First-principles data

compound; system; theory; remark; electron Schottky barrier height with polarization pointing away from the interface [eV]; n-type Schottky barrier with polarisation pointing towards the interface [eV]; hole Schottky barrier height with polarization pointing away from the interface [eV]; p-type Schottky barrier with polarisation pointing towards the interface [eV]
a shorted capacitor of polar (Pca21) Hf0.5Zr0.5O2 (001) between Si-ended CoSi2(001) electrodes; 8 cation planes thick, ordered alloy, fluorite-type CoSi2 strained to fit the film, abrupt single-domain model, polarization counted from cubic fluorite, with 1/2 O removed for each outermost cation at its top interface, polarized away from the top interface; r²SCAN+rVV10; "the same calculation in HSE06 missed its lab check; the electrode is strained by up to 5.1%"; 1.77; 1.59; 2.83; 3.01
shorted FeCAP made of (001)-oriented Pca21 Hf0.5Zr0.5O2 and (111)-oriented, tantalum-terminated TaN electrodes; 8 cation planes thick, ordered alloy, rock-salt TaN strained to fit the film, abrupt single-domain model, polarization counted from cubic fluorite, with 1/2 O removed and 1/2 F added for each outermost cation at its top interface, polarized away from the top interface; spin-polarized r²SCAN+rVV10 on geometries relaxed without spin; the same calculation in HSE06 missed its lab check; 1.20; 1.76; 3.43; 2.87
shorted FeCAP made of (001)-oriented Pca21 Hf0.5Zr0.5O2 and (111)-oriented, titanium-terminated TiN electrodes; 8 cation planes thick, ordered alloy, rock-salt TiN strained to fit the film, abrupt single-domain model, polarization counted from cubic fluorite, with Sc in place of all the outermost cations and 1/2 O removed for each outermost cation at its top interface, polarized toward the top interface; PBEsol on r²SCAN+rVV10 geometries; "the same calculation in HSE06 missed its lab check; a band edge may be pinned at the Fermi level; electrons in the film probably pin an interface's barrier; the film became distorted at an interface"; 0.68; 0.31; 3.34; 3.71
shorted metal/ferroelectric/metal capacitor with a tetragonal BaTiO3 (001) film (space group P4mm) between a SrO-ended SrRuO3(001) bottom contact and a Pd(001) top contact; thickness 17 cation planes, TiO2 ending, SrRuO3 (cubic perovskite) and Pd (fcc) strained to fit the film, abrupt monodomain, downward polarization reached by spontaneous reversal of an initially upward one; spin-polarized r²SCAN+rVV10 on geometries relaxed without spin; "the same calculation in HSE06 missed its lab check; sensitive to spin; a band edge is near the Fermi level in r2SCAN+rVV10, so carriers may spill into the film"; 0.52; 0.12; 1.70; 2.10